Computed values

According to r2SCAN, NaCl [Fm-3m] (in shear on (111) along [11-2], other stresses relaxed) has a relative volume change at 1.4% shear strain of 0.0 %, a relative volume change at 3.5% shear strain of 0.2 %, a relative volume change at 7% shear strain of 0.5 %, a relative volume change at 10.5% shear strain of 1.0 %, a relative volume change at 14% shear strain of 1.7 % and a relative volume change at 17.5% shear strain of 2.7 %.
At the harmonic transition-state theory on RPBE//rev-vdW-DF2 level, Nb(CH3)3Cl2* dissociation to Nb(CH2)(CH3)2Cl2* + H* over Si-precovered, Si-terminated NbSi2(10-12) (13.7 adatoms/nm²) (1.53 nm² of surface per periodic cell) (remark: an adsorbed state may be short-lived; a ligand has nearly left the adsorbed molecule; the layer has a lower arrangement that the search missed; may be too fast, as any rise to the separated fragments isn't counted; the reactant is unbound in this method, so this means little) shows a log10 of the forward rate coefficient in s⁻¹ at 200 °C of 2.9, a log10 of the forward rate coefficient in s⁻¹ at 300 °C of 4.7 and a log10 of the forward rate coefficient in s⁻¹ at 400 °C of 5.9.
According to ωB97M-V/SMD//B3LYP-D4, the aqueous cleavage of the Si-O bond of Si(OH)2F-OSi(OH)3 (a cluster model of SiO2) by F⁻ (1 further explicit water, etchant at 1 mol/L, associative path) (remark: this method missed its lab check; with so few waters the barrier may be far off) has a ΔG‡ component at 25 °C from the electronic energy in vacuum of 58.7 kJ mol⁻¹, a contribution of implicit solvation to the free energy of activation at 25 °C of 15.0 kJ mol⁻¹, a ZPE correction to the activation free energy at 25 °C of -5.7 kJ mol⁻¹, a thermal contribution to the activation enthalpy (excluding zero-point energy) at 25 °C of 0.0 kJ mol⁻¹ and a −TΔS‡ at 25 °C of -1.2 kJ mol⁻¹.
At the r²SCAN+rVV10 level, the ligand transfer F* + Al(CH3)3 → CH3* + AlF(CH3)2, which hands CH3 to a top Zr atom (originally bonded to 6 F) on β-phase ZrF4(100) (simulation cell with a 1.54 nm² cross-section parallel to the surface) (remark: this method missed its lab check on barriers; a higher saddle may lie on the way; a lower path may exist; a more strongly bound state lies off this path) shows an effective activation energy Ea,eff (largest uphill climb from any state to a later one, desorption included) of 1.96 eV.
At the DD-PBE0 on HSE06 geometries level, an aluminum dopant on a magnesium site neighboring a titanium dopant on a magnesium site (Al_{Mg}–Ti_{Mg}) in magnesium monoxide (MgO) (charge +1, spin 1, about C2v symmetry, nucleus: Ti with 6 O at 2.14 to 2.17 Å, part of the defect and with the most spin) shows a site spin magnetisation (Voronoi-cell integration) of 1.687 electrons.
At the HSE06 level, diffusion of the O self-interstitial along the (011) twin boundary in monoclinic HfO2 (charge -2) (remark: the same calculation in r2SCAN missed its lab check; no finite-size charge correction; the two grains differ in potential) shows a ΔEm ([100]) of 1.10 eV, an Ea for in-plane migration perpendicular to [100] of 1.10 eV and a lowest activation energy for migration along the boundary minus that in the bulk of 0.86 eV.
At the PBE0-D3(BJ)/SMD//B3LYP-D4 with 12 explicit outer waters level, the aqueous half-reaction [AsO2(C2O4)(OH)]²⁻ + 2 H⁺ + 2 e⁻ → [AsO(C2O4)(OH)]²⁻ + H2O (ligand, in any protonation state: oxalate) (remark: the method's mean absolute error on like measurements is 0.19 V) shows a standard reduction potential vs. SHE of 0.41 V.
According to HSE06, a cobalt dopant on a hafnium site (Co_{Hf}) in hafnium(IV) silicate (HfSiO4) [I41/amd] (total spin moment of 3 μB in the -2 charge state and 2 μB in the -3 charge state) (remark: from an extrapolated curve; such values missed their lab check) has a Franck–Condon shift dFC in charge state -3, from the geometry of charge state -2 of 1.05 eV and an electron–phonon coupling strength (Huang–Rhys factor) in charge state -3, from the geometry of charge state -2 of 30.
According to HSE06, calcium- and germanium-codoped wurtzite GaN, with 12.5% and 12.5% of cation sites occupied, respectively (zero stress, one Ga36Ca6Ge6N48 special quasirandom structure (SQS)) (remark: this method missed its lab check) has a computed Eg (counting any defect levels) of 2.19 eV.
According to r²SCAN-D4//ωB97X-D3(BJ), the gas-phase adduct of PtF6 with HI preceding protonolysis to PtF5I and HF (triplet multiplicity) (remark: not checked against measurements; strong spin-orbit coupling is left out) has an enthalpy relative to the separated reactants at 298 K of -70.4 kJ mol⁻¹.
According to r²SCAN+rVV10, the etch step CF3I(g) → CF2 (on 1 Al) + F (on 1 Al) + I (on 1 Al), where the CF2 is held only through its F, with no bond from its C to the surface (CF3I breaking its C-I bond) on pristine AlN(10-10) (computational cell spanning 0.93 nm² in the surface plane) (remark: not checked against measurements) has an initial-state adsorption energy Ead (negative for binding) of -1.11 eV.
At the r2SCAN level, an O atom (bonded to 4 Zn; 3.72 Å from the defect) at interstitial H (charge +1; as a hydroxyl; nearest metals Zn at 2.3 Å, Zn at 2.4 Å, Zn at 2.5 Å, Zn at 2.8 Å and In at 3.3 Å) in a-In-Zn-O (cation ratio In:Zn = 1:3) (remark: such values missed their lab check; a learned potential made the glass; includes a lasting rearrangement of the glass) shows a ¹⁷O quadrupole coupling C_Q (eQV_zz/h) of -1.46 MHz and an asymmetry parameter η of the electric field gradient tensor of 0.74.